Simulation summary

rev-vdW-DF2 run on α-cristobalite SiO2(101) surface with 4.9 single silanol groups per nm², band of the C-O stretch of CO bonded to Ru (the higher in wavenumber of 2 such; one mode per cell) at the reacting site after the step Ru(chd)(CO)3 → Ru(chd)(CO)2* + CO (chd = 1,3-cyclohexadiene), supercell cross-section 1.6 nm² (remark: such values missed their lab check in r2SCAN+rVV10; the product may have lower forms) finished: vibrational frequency in the harmonic approximation = 1942 1/cm
PBEsol ΔSCF on r2SCAN+rVV10 geometries run on adsorbate-free In2O3(111) in the bixbyite structure, F atom (bonded to 2 In of the surface; F-surface In 2.21 to 2.30 Å) of reacted NF3 (split into NO (with O from the slab, on O) and 3 × F (on In)), surface coverage 0.56 nm⁻² (remark: not checked against measurements; other products may be lower) finished: chemical shift ΔE_b of the fluorine 1s binding energy relative to fluorine bonded to nitrogen in NF3 vapour = -5.19 eV
rev-vdW-DF2 on r2SCAN+rVV10 geometries run on Si-rich a-SiN:H with 13 at.% H (Si52N56H16 model), one He atom (remark: not checked against measurements; the glass is a bond-switching model) finished: binding energy at the deepest site in the host (free gas as zero, negative if bound, median across 5 cells) = -0.03 eV
r2SCAN with half a core hole run on a-Ga-Zn-O (cation ratio Ga:Zn = 1:2), O atom (neighbours Ga at 1.77 Å (which has 3 O), Zn at 1.98 Å (4 O), Zn at 2.04 Å (4 O); 3.35 Å from the defect) at an O vacancy (charge +2; the missing O was bonded to 1 Ga and 2 Zn; nearest metals Zn at 1.7 Å, Ga at 2.6 Å, Zn at 3.1 Å, Zn at 3.2 Å and Ga at 3.3 Å), 1 eV broadening, energies calibrated against the measured ZnO peak (remark: not checked against measurements; a learned potential made the glass) finished: maximum cross-section σ_max of the 1st of 4 O K-edge absorption peaks = 0.89 Mb, σ_abs at O K-edge peak 2 of 4 = 1.13 Mb, photoabsorption cross-section σ at the 3rd of 4 O K-edge peaks = 0.53 Mb, O K-edge absorption cross section at the 4th of 4 peaks = 0.47 Mb
r2SCAN ΔSCF on r2SCAN+rVV10 geometries run on bare (110) face of GaAs, O atom (bonded to 2 O) of intact adsorbed O3, surface coverage 0.74 nm⁻² (remark: its lab check passed, but had no case like this; at best metastable, as a reacted form is lower; a bond of the surface opens; less sure, as electrons probably drifted into a level that the hole pulls down) finished: binding energy E_b of the oxygen 1s level with respect to the vacuum level of the surface without adsorbates (calibrated to one measured line) = 538.31 eV
HSE06 on r2SCAN+rVV10 geometries run on freestanding (001)-oriented monoclinic Hf0.5Zr0.5O2 (P21/c) thin film with a thickness of 2 cation layers, cations ordered in alternating Hf and Zr planes, 2 H2O per surface, in-plane cell area 27 Å² (remark: not checked against measurements) finished: total energy referenced to the bulk monoclinic (P21/c) crystal and isolated H2O molecules at T = 0 K = 23.0 meV per cation
HSE06-D3(BJ)//r2SCAN+rVV10 run on F-covered amorphous HfO2 (6.7 F atoms/nm²), ligand transfer F* + Ga(CH3)3 → CH3* + GaF(CH3)2, which hands CH3 to a top Hf atom (originally bonded to 5 F and 1 O), 1.19 nm^2 surface supercell (remark: r2SCAN+rVV10 missed its lab check on barriers; a higher saddle may lie on the way; a lower path may exist; one patch of a glass that a learned potential made; the barrier may be largely the molecule's release from another site; the saddle may be that of another motion; the surface is metastable, as it has a lower form) finished: forward activation barrier starting from the adsorbed reactant = 1.62 eV, TS energy relative to separated reactants = 0.56 eV, reverse barrier from the adsorbed products = 1.21 eV
PBEsol ΔSCF on r2SCAN+rVV10 geometries run on hydroxylated anatase TiO2(001) at a terminal OH coverage of 4.7 nm⁻², N atom (bonded to 3 C; one of 2 alike) of intact adsorbed 1,3-dimethylimidazol-2-ylidene, surface coverage 0.78 nm⁻² (remark: the real surface's full reconstruction is left out; at best metastable, as a reacted form is lower) finished: binding energy E_b of the nitrogen 1s level with respect to the vacuum level of the surface without adsorbates (calibrated to one measured line) = 406.46 eV
transition-state theory on r2SCAN+rVV10 with PBEsol's prefactor run on single adatom of Ru at a step of type A (square microfacet) on Ru(0001), its edge row having Co in every third site (remark: this method missed its lab check on barriers; the program warned about an electronic state; functionals disagree on its spin; the added element's arrangement is assumed) finished: periphery-diffusion hopping rate per path along the foot of the step at 25 °C = 1.8e-07 s⁻¹, periphery-diffusion hopping rate per path along the foot of the step at 100 °C = 0.0015 s⁻¹, periphery-diffusion hopping rate per path along the foot of the step at 250 °C = 47 s⁻¹, periphery-diffusion hopping rate per path along the foot of the step at 400 °C = 15000 s⁻¹
DFT (r2SCAN) run on aluminum at the coincidence-lattice interface between the (110) face of Mo and the (0001) face of Ti, 1 solute per 1.05 nm², 15:14 surface unit cell match, twist angle 0.4°, Ti strain 1.4% and -0.6% (remark: not checked against measurements; an idealized interface, with no sites tried inside the Ti; the partner has distorted; a lower, rearranged form isn't counted; may depend strongly on the coverage; the host has moments that may be an artifact) finished: fracture-surface segregation energy of a solute in Mo, from a bulk substitutional site to the Mo fracture surface, negative if bound = -0.76 eV
hybrid DFT (HSE06) run on wurtzite AlN in P63mc, B on Al's site next to Zr on Al's site, charge 0, spin 1/2, about C1 symmetry, nucleus: N with 4 Al at 1.90 to 1.92 Å, 3.5 Å from the atom with the most spin finished: ¹⁴N Fermi contact hyperfine constant = 6.70 MHz, axial part b of the ¹⁴N hyperfine interaction (A∥ = a_iso + 2b) = 0.48 MHz, ¹⁴N nuclear quadrupole coupling constant = 0.41 MHz, electric field gradient asymmetry parameter = 0.62, Voronoi spin population of the atom = 0.022 electrons, s contribution to the site's PAW-sphere spin magnetisation = 0.002 electrons
hybrid DFT (HSE06) run on beta-Si3N4 in P63/m, interstitial C, charge -2 finished: d(C–N) to the closest N atom = 1.49 Å, radial force constant of the shortest C–N pair = 19.5 eV/Å², C–Si distance to the 2 nearest Si neighbors = 1.80 Å, C–Si stretching force constant for the 2 nearest Si neighbors = 18.0 eV/Å², 3rd shortest C–Si interatomic distance = 1.83 Å, C–Si stretching force constant for the 3rd nearest Si atom = 15.1 eV/Å²
r2SCAN+rVV10//rev-vdW-DF2 run on SiH2I2* → SiH2I* + I* on Co/Si-terminated CoSi(100) with 1.3 iPr-amd per nm², 1.56 nm² cell, iPr-amd: N,N'-diisopropylacetamidinate (remark: the same calculation in rev-vdW-DF2 missed its lab check on clean surfaces' barriers; the slab's lower magnetic state isn't used) finished: activation barrier relative to the adsorbed reactant = 0.72 eV, reverse reaction barrier with respect to separately adsorbed products = 1.87 eV, saddle-point energy with respect to the gaseous reactant = -1.66 eV
optB88-vdW//rev-vdW-DF2 run on the reaction MoF5* + H* → MoF4* + HF* on Si-terminated Mo3Si(110) precovered with 14.8 H per nm², 1.35 nm² cell (remark: the same calculation in rev-vdW-DF2 missed its lab check on clean surfaces' barriers; the layer rearranges into a higher form than its reference, and a lower one may exist; it may split as it lands; only an estimate, as no saddle converged) finished: activation energy E_a (reference: reactants adsorbed separately) = 2.20 eV
DD-r2SCAN run on cubic scandia in #206, Mg replacing Sc adjacent to Mg replacing Sc, minimum-energy configuration at every charge state (remark: not checked against measurements) finished: minimum principal component of the elastic dipole tensor for q = 0 (positive = expansive) = -10.2 eV, intermediate principal elastic dipole component, charge 0 (sign convention: positive = expansive) = -1.7 eV, highest principal component of the elastic dipole tensor, P_max (charge state 0, positive for expansion of the host) = 2.6 eV
DD-r2SCAN run on hexagonal germania, Y replacing Ge, net magnetization 1 μB (q = 0), 0 μB (q = -1) (remark: the same atoms are lower as another defect; such values missed their lab check) finished: E_em^vert (e⁻ capture, initial q = 0) = 2.51 eV, vertical photoionisation energy for electron release from charge state -1 = 6.20 eV, classical (Franck-Condon) emission energy for radiative hole capture at charge -1 = 1.63 eV, vertical photoionization energy for hole emission from charge state 0 = 5.31 eV